Calculated properties

MnPt2Cu (space group P4/mmm) | r²SCAN with spin–orbit coupling | MAE per unit volume: 1.20 MJ/m³ | magnetocrystalline anisotropy energy: 0.42 meV per magnetic atom